Simulation summary

[HSE06 ΔSCF on r2SCAN geometries] amorphous InGaZnO4, Zn atom (neighbours O at 1.91, 2.01 and 2.03 Å; H at 1.67 Å; nearest metal Zn at 2.98 Å; 1.67 Å from the defect) at interstitial H (charge -1; as H on metal; nearest metals Zn at 1.7 Å, Zn at 1.7 Å, Zn at 2.6 Å, Zn at 2.8 Å and Zn at 3.3 Å) (remark: not checked against measurements; a learned potential made the glass; usually not the lowest form at this charge; includes a lasting rearrangement of the glass; without the cell's charged background, about 0.2 eV higher per unit of positive charge): Zn 2p BE shift vs. mean Zn BE of the defect-free film = -0.05 eV
[r2SCAN ΔSCF] a-In–Ga–Zn–O with cation ratio In:Ga:Zn = 2:1:1, Zn atom (neighbours O at 1.96, 1.97, 2.01 and 2.05 Å; nearest metal Ga at 2.91 Å; 2.12 Å from the defect) at an O vacancy (charge +2; the missing O was bonded to 2 In and 2 Zn; nearest metals Zn at 1.8 Å, Zn at 2.1 Å, In at 2.3 Å, In at 2.7 Å and Ga at 3.3 Å) (remark: not checked against measurements; a learned potential made the glass; includes a lasting rearrangement of the glass; without the cell's charged background, about 0.2 eV higher per unit of positive charge): Zn 2p BE shift vs. mean Zn BE of the defect-free film = 0.21 eV
[r2SCAN ΔSCF] amorphous In-Zn oxide (In:Zn = 1:1), Zn atom (neighbours O at 2.01, 2.01, 2.03 and 2.05 Å; H at 1.78 Å; nearest metal Zn at 2.72 Å; 1.78 Å from the defect) at interstitial H (charge -1; as H on metal; nearest metals Zn at 1.8 Å, In at 1.9 Å, Zn at 2.0 Å, Zn at 3.0 Å and In at 3.1 Å) (remark: not checked against measurements; a learned potential made the glass; it may ionize in a larger cell; usually not the lowest form at this charge; without the cell's charged background, about 0.2 eV higher per unit of positive charge): Zn 2p BE shift vs. mean Zn BE of the defect-free film = -0.42 eV
[r2SCAN ΔSCF] non-crystalline In-Zn oxide of metal composition In:Zn = 1:2, Zn atom (neighbours O at 1.90, 1.91 and 1.95 Å; H at 1.85 Å; nearest metal In at 3.04 Å; 1.85 Å from the defect) at an O vacancy holding two H (charge +2; as one H on metal and a hydroxyl; the missing O was bonded to 2 In and 2 Zn; nearest metals Zn at 1.9 Å, In at 2.0 Å, In at 2.3 Å, Zn at 3.0 Å and Zn at 3.5 Å) (remark: not checked against measurements; a learned potential made the glass; without the cell's charged background, about 0.2 eV higher per unit of positive charge): Zn 2p BE shift vs. mean Zn BE of the defect-free film = 0.40 eV
[r2SCAN ΔSCF] a-In–Ga–Zn–O with cation ratio In:Ga:Zn = 5:1:3, Zn atom (neighbours O at 1.94, 1.94, 1.96 and 2.04 Å; nearest metal Zn at 2.97 Å), defect-free, quenched sample 2 (remark: not checked against measurements; a learned potential made the glass): Zn 2p BE shift vs. mean Zn BE of the defect-free film = -0.18 eV
[r2SCAN ΔSCF] a-In–Ga–Zn–O with cation ratio In:Ga:Zn = 3:2:1, Zn atom (neighbours O at 1.86, 1.93 and 1.95 Å; nearest metal Ga at 2.91 Å; 2.83 Å from the defect) at an O vacancy (charge +2; the missing O was bonded to 2 In and 1 Zn; nearest metals In at 2.3 Å, In at 2.6 Å, Zn at 2.8 Å, Ga at 2.9 Å and Ga at 3.4 Å) (remark: not checked against measurements; a learned potential made the glass; without the cell's charged background, about 0.2 eV higher per unit of positive charge): Zn 2p BE shift vs. mean Zn BE of the defect-free film = 0.24 eV
[HSE06 ΔSCF] model 2 of the amorphous SiO₂/amorphous InGaZnO₄ heterostructure, Zn atom (bonded to 3 O at 1.94 to 2.08 Å and 1 N at 2.07 Å; bonded to the added N; 1.4 Å into the amorphous InGaZnO4 from the interface) at N on O's site with added H (charge +4; spin moment 2 μB; 2.6 Å into the amorphous InGaZnO4 from the interface) in a stack (remark: atoms' shifts narrowly missed their lab check; one small model of the interface; the mean of any spin-split line; includes a wider rearrangement of the stack): core-level shift (CLS) of Zn 2p from its mean binding energy inside the pristine (defect-free) amorphous InGaZnO₄ = 2.00 eV
[HSE06 ΔSCF on r2SCAN geometries] amorphous In-Ga-Zn oxide (In:Ga:Zn = 1:1:2), Zn atom (with a share of the trapped electrons; neighbours O at 1.96, 2.01 and 2.10 Å; nearest metal In at 2.75 Å; 1.94 Å from the defect) at an O vacancy holding one H (charge -1; as H on metal; the missing O was bonded to 2 In and 2 Zn; nearest metals In at 1.7 Å, Zn at 1.9 Å, Zn at 2.0 Å, Zn at 2.6 Å and Zn at 3.3 Å) (remark: not checked against measurements; a learned potential made the glass; it may ionize in a larger cell; metals trap two of the electrons, and in HSE06 such forms are almost never as stable as charge +1; includes a lasting rearrangement of the glass; without the cell's charged background, about 0.2 eV higher per unit of positive charge): Zn 2p BE shift vs. mean Zn BE of the defect-free film = -0.24 eV
[LAK ΔSCF on r2SCAN geometries] non-crystalline In-Zn oxide of metal composition In:Zn = 1:3, Zn atom (neighbours O at 1.97, 2.05, 2.14, 2.17 and 2.17 Å; nearest metal Zn at 2.78 Å), defect-free, quenched sample 1 (remark: not checked against measurements; a learned potential made the glass): Zn 2p BE shift vs. mean Zn BE of the defect-free film = -0.12 eV
[PBEsol ΔSCF on HSE06 geometries] bilayer of a-Al₂O₃ on top of a-InGaZn₄O₇, Zn atom (bonded to 1 H at 1.69 Å and 3 O at 1.92 to 1.98 Å; bonded to the added H; 1.4 Å into the amorphous InGaZn4O7 from the interface) at an O vacancy with added 2 H (charge +2; 1.4 Å into the amorphous Al2O3 from the interface) in a stack (remark: atoms' shifts narrowly missed their lab check; one small model of the interface; includes a wider rearrangement of the stack): core-level shift (CLS) of Zn 2p from its mean binding energy inside the pristine (defect-free) amorphous InGaZn₄O₇ = 0.75 eV, ΔE_init(Zn 2p) relative to the mean binding energy inside defect-free a-InGaZn₄O₇ = 0.97 eV, Zn 2p final-state shift, referenced to the mean peak position in the interior of the pristine amorphous InGaZn₄O₇ = -0.22 eV
[LAK ΔSCF on r2SCAN geometries] amorphous Ga-Zn oxide (Ga:Zn = 1:1), Zn atom (neighbours O at 1.93, 1.94, 1.96 and 2.33 Å; nearest metal Zn at 2.89 Å; 2.58 Å from the defect) at interstitial H (charge +1; as a hydroxyl; nearest metals Ga at 2.4 Å, Ga at 2.6 Å, Zn at 2.6 Å, Zn at 2.6 Å and Zn at 2.6 Å) (remark: not checked against measurements; a learned potential made the glass; includes a lasting rearrangement of the glass; without the cell's charged background, about 0.2 eV higher per unit of positive charge): Zn 2p BE shift vs. mean Zn BE of the defect-free film = 0.77 eV
[HSE06 ΔSCF on r2SCAN geometries] a-In–Ga–Zn–O with cation ratio In:Ga:Zn = 2:1:2, Zn atom (with a share of the trapped electrons; neighbours O at 1.96, 1.99 and 2.08 Å; nearest metal Zn at 2.46 Å; 2.44 Å from the defect) at interstitial H (charge -1; as a hydroxyl; nearest metals Ga at 2.4 Å, Zn at 2.4 Å, Zn at 2.6 Å, Zn at 2.7 Å and Zn at 2.9 Å) (remark: not checked against measurements; a learned potential made the glass; metals trap two of the electrons, and in HSE06 such forms are almost never as stable as charge +1; includes a lasting rearrangement of the glass; without the cell's charged background, about 0.2 eV higher per unit of positive charge): Zn 2p BE shift vs. mean Zn BE of the defect-free film = 0.26 eV
[r2SCAN ΔSCF] amorphous In-Ga-Zn oxide (In:Ga:Zn = 2:2:1), random atom, defect-free (remark: not checked against measurements; a learned potential made the glass): mean Zn 2p binding energy of 16 sites minus that of all Zn atoms in the defect-free film = 0.02 eV, Zn 2p chemical shift with respect to the average Zn 2p binding energy in the defect-free film, lowest of 16 sites = -0.43 eV, Zn 2p core-level shift (CLS) from the mean Zn 2p BE of the defect-free film, maximum across 16 sites = 0.42 eV, intersite spread in the chemical shift of the Zn 2p photoelectron binding energy (1σ, 16 sites) = 0.23 eV, average Zn 2p binding energy shift of the 10 Zn atoms coordinated by 4 O, with respect to the Zn average in the defect-free film = 0.01 eV, average Zn 2p binding energy shift of the 6 Zn atoms coordinated by 5 O, with respect to the Zn average in the defect-free film = 0.03 eV
[PBEsol ΔSCF on r2SCAN geometries] wurtzite ZnO, substitutional As on the O site (AsO), charge -1, atom: Zn with 3 O at 1.99 Å and 1 As at 2.28 Å, 2.3 Å from the defect (remark: such values missed their lab check, which had only other elements): Zn 2p XPS chemical shift relative to the defect-free host = -0.53 eV
[LAK ΔSCF on r2SCAN geometries] non-crystalline Ga-Zn oxide of metal composition Ga:Zn = 1:2, Zn atom (with a share of the trapped electrons; neighbours O at 1.96 and 2.01 Å; nearest metal Zn at 2.45 Å; 1.54 Å from the defect) at an O vacancy holding one H (charge -1; as H on metal; the missing O was bonded to 1 Ga and 3 Zn; nearest metals Zn at 1.5 Å, Zn at 1.6 Å, Zn at 1.8 Å, Zn at 2.0 Å and Zn at 3.3 Å) (remark: not checked against measurements; a learned potential made the glass; metals trap two of the electrons, and in HSE06 such forms are almost never as stable as charge +1; without the cell's charged background, about 0.2 eV higher per unit of positive charge): Zn 2p BE shift vs. mean Zn BE of the defect-free film = 0.52 eV
[LAK ΔSCF on r2SCAN geometries] amorphous In-Ga-Zn oxide (In:Ga:Zn = 5:1:6), Zn atom (neighbours O at 1.97, 1.97, 1.98 and 2.11 Å; nearest metal Zn at 2.79 Å; 2.51 Å from the defect) at an O vacancy (charge +2; the missing O was bonded to 1 In and 3 Zn; nearest metals Zn at 1.8 Å, Zn at 2.4 Å, Zn at 2.5 Å, Zn at 2.9 Å and In at 3.2 Å) (remark: not checked against measurements; a learned potential made the glass; without the cell's charged background, about 0.2 eV higher per unit of positive charge): Zn 2p BE shift vs. mean Zn BE of the defect-free film = 0.05 eV
[HSE06 ΔSCF on r2SCAN geometries] a-In–Ga–Zn–O with cation ratio In:Ga:Zn = 1:2:1, Zn atom (neighbours O at 1.92, 1.96 and 1.99 Å; H at 1.69 Å; nearest metal Ga at 2.91 Å; 1.69 Å from the defect) at an O vacancy holding one H (charge -1; as H on metal; the missing O was bonded to 1 Ga and 3 Zn; nearest metals Zn at 1.7 Å, Zn at 1.8 Å, Zn at 2.3 Å, Ga at 2.8 Å and In at 3.5 Å) (remark: not checked against measurements; a learned potential made the glass; metals trap two of the electrons, and in HSE06 such forms are almost never as stable as charge +1; without the cell's charged background, about 0.2 eV higher per unit of positive charge): Zn 2p BE shift vs. mean Zn BE of the defect-free film = 0.27 eV
[LAK ΔSCF on r2SCAN geometries] a-In–Ga–Zn–O with cation ratio In:Ga:Zn = 1:3:6, Zn atom (neighbours O at 1.82, 1.89 and 1.97 Å; nearest metal Ga at 2.81 Å; 2.3 Å from the defect) at an O vacancy (charge +2; the missing O was bonded to 4 Zn; nearest metals Zn at 2.2 Å, Zn at 2.3 Å, Zn at 2.5 Å, Zn at 2.6 Å and Zn at 2.7 Å) (remark: not checked against measurements; a learned potential made the glass; without the cell's charged background, about 0.2 eV higher per unit of positive charge): Zn 2p BE shift vs. mean Zn BE of the defect-free film = 1.11 eV
[LAK ΔSCF on r2SCAN geometries] non-crystalline Ga-Zn oxide of metal composition Ga:Zn = 1:5, Zn atom (with a share of the trapped electrons; neighbours O at 1.93 and 1.98 Å; nearest metal Zn at 2.53 Å; 1.45 Å from the defect) at an O vacancy (charge 0; the missing O was bonded to 4 Zn; nearest metals Zn at 1.5 Å, Zn at 1.7 Å, Zn at 2.0 Å, Zn at 2.1 Å and Zn at 2.8 Å) (remark: not checked against measurements; a learned potential made the glass): Zn 2p BE shift vs. mean Zn BE of the defect-free film = 0.63 eV
[HSE06 ΔSCF] bilayer of a-HfO₂ on top of a-In₃GaZn₂O₈, Zn atom (bonded to 4 O at 1.93 to 2.02 Å; 7.0 Å into the amorphous In3GaZn2O8 from the interface) in a stack (remark: atoms' shifts narrowly missed their lab check; one small model of the interface): Zn 2p BE shift (reference: mean peak position inside the amorphous In₃GaZn₂O₈ film) = 0.03 eV